Q: What does r²SCAN ΔSCF on r²SCAN+rVV10 geometries give for an N atom (in N2, which has no bond to the surface; bonded to N; accepting an H bond from O; one of 2 alike) of reacted N2O (split into N2 (with no bond to the surface) and O (on Si)) on Si0.5Ge0.5(100) with Si–OH and Ge–H on every dimer, alternating sides along the dimer row (0.82 nm⁻² coverage) (remark: not checked against measurements; one random arrangement of the alloy; other products may be lower; less sure, as electrons probably drifted into a level that the hole pulls down; a charge-transfer final state, so the main line may lie higher)?
A: The BE(N 1s) − BE(N 1s, N bonded to N in N2O gas) is -2.84 eV and the core-hole relaxation part of ΔEB(N 1s) w.r.t. N bound to a neighbouring N in gas-phase N2O is -3.02 eV.